Computed values

[MACE-MPA-0+D3(BJ) (machine-learned potential)] rhombohedral AlBiO6Sc2 (space group No. 146), R3 ordered phase, 38% dissimilar pairs: E_rel (reference: R3 ordering, 100% unlike pairs) = -14.72 meV/atom